Task: estimate the optB88-vdW result for a neutral Al<sub>Ta</sub> center in TaAl<sub>7</sub> [Fm-3m, #225] (64-atom cell, Al-rich) (remark: doubtful: it includes the strain energy of another functional's geometry).
Answer: E<sub>f</sub> -0.46 eV

Task: estimate the r2SCAN meta-GGA result for a neutral H<sub>i</sub> center in In<sub>4</sub>AsSb<sub>3</sub> [Pmm2, #25] (32-atom cell, from the pure elements).
Answer: E<sub>f</sub> 1.50 eV